Computed values

With r2SCAN, we obtain for SrMnAl4 [Pmma] a first-neighbor distance r(Mn–Al) of 2.41 Å and a first-neighbor distance r(Sr–Mn) of 3.11 Å.
Calculations on Ba2Fe2As4O11 [I4/mcm] with r2SCAN+U yield a first-neighbor distance r(As–O) of 1.76 Å, a first-neighbor distance r(Fe–O) of 1.79 Å and a first-neighbor distance r(Ba–O) of 2.77 Å.
Calculations on ScCuAl [P-62m] with r2SCAN yield a first-neighbor distance r(Cu–Al) of 2.49 Å and a first-neighbor distance r(Sc–Cu) of 2.75 Å.
Calculations on YBSe3 [P21/c] with r2SCAN yield a first-neighbor distance r(B–Se) of 1.94 Å and a first-neighbor distance r(Y–Se) of 2.88 Å.
Calculations on Sc2Zr4In3N3 [C2/c] with r2SCAN yield a first-neighbor distance r(Sc–N) of 2.24 Å, a first-neighbor distance r(Zr–N) of 2.25 Å and a first-neighbor distance r(Zr–In) of 3.12 Å.
Calculations on Ca2Mn(AsO4)2·2H2O [P21/c] with r2SCAN+U yield a first-neighbor distance r(H–O) of 0.99 Å, a first-neighbor distance r(As–O) of 1.67 Å, a first-neighbor distance r(Mn–O) of 2.14 Å and a first-neighbor distance r(Ca–O) of 2.37 Å.
With r2SCAN, we obtain for LaYFe2Si2 [P4mm] a first-neighbor distance r(Fe–Si) of 2.40 Å, a first-neighbor distance r(Y–Fe) of 2.92 Å and a first-neighbor distance r(La–Fe) of 3.10 Å.
With r2SCAN+U, we obtain for Cs4Ag3CuF12 [Im-3m] a first-neighbor distance r(Cu–F) of 1.92 Å, a first-neighbor distance r(Ag–F) of 2.19 Å and a first-neighbor distance r(Cs–F) of 3.10 Å.
With r2SCAN+rVV10, we obtain for C16H14Br2CuN2O4 [C2/c] a first-neighbor distance r(H–C) of 1.08 Å, a first-neighbor distance r(N–C) of 1.29 Å, a first-neighbor distance r(C–O) of 1.30 Å, a shortest C–C distance of 1.37 Å, a first-neighbor distance r(N–O) of 1.40 Å and a first-neighbor distance r(C–Br) of 1.90 Å.
With r2SCAN, we obtain for Ba3In4Ge2 [C2/m] a first-neighbor distance r(In–Ge) of 2.70 Å, a first-neighbor distance r(Ba–In) of 3.51 Å and a first-neighbor distance r(Ba–Ge) of 3.55 Å.
With r2SCAN+rVV10, we obtain for C10H5F5Fe [P21/m] a first-neighbor distance r(C–H) of 1.08 Å, a first-neighbor distance r(C–F) of 1.33 Å and a first-neighbor distance r(Fe–C) of 1.99 Å.
Calculations on AgAl5Se8 [P-42m] with r2SCAN+rVV10 yield a first-neighbor distance r(Al–Se) of 2.36 Å and a first-neighbor distance r(Ag–Se) of 2.62 Å.
With r2SCAN+rVV10, we obtain for C14H10BrMnN2O3S [P-1] a first-neighbor distance r(Mn–Br) of 2.55 Å.
With r2SCAN+rVV10, we obtain for Ba2Ag2NpS5 [C2/m] a first-neighbor distance r(Ag–S) of 2.50 Å, a first-neighbor distance r(Np–S) of 2.67 Å and a first-neighbor distance r(Ba–S) of 3.11 Å.
Calculations on La6SiAs2Te3 [C2/m] with r2SCAN+rVV10 yield a first-neighbor distance r(La–Si) of 3.03 Å, a first-neighbor distance r(La–As) of 3.05 Å and a first-neighbor distance r(La–Te) of 3.27 Å.
Calculations on V5Cu4Si4 [I4/m] with r2SCAN yield a first-neighbor distance r(Cu–Si) of 2.28 Å and a first-neighbor distance r(V–Si) of 2.44 Å.